Computed values

HSE06 run on C dangling bond (backed by three Si, a C adatom over a second-layer C) with added H near the interface of nitrided SiO2 on the polar faces of 4H-SiC, 0.4 Å into the amorphous SiO2 from interface 1, the Si face, (0001), of 4H-SiC against nitrided SiO2 (remark: one site in one model; a lower structure may be missing; the defect moves or rebonds away from this site; this method missed its lab check) finished: ε(+1/0) − E_VBM, 4H-SiC = 0.20 eV